DFT results

monoclinic HfO2, hydrogen interstitial next to yttrium substituting for hafnium (H_i–Y_Hf), charge -1, spin 1/2, about C1 symmetry, nucleus: Hf with 7 O at 2.07 to 2.25 Å, 3.19 Å from the atom with the most spin / HSE06 (remark: hardly checked against measurements for such a metal; this charge is never the stable one; the orbital term is left out, and may be large; the isotropic part lacks core polarization) / ¹⁷⁷Hf isotropic hyperfine parameter a_iso -18.6 MHz / axial part (A∥ − A_iso)/2 of the ¹⁷⁷Hf hyperfine tensor 5.91 MHz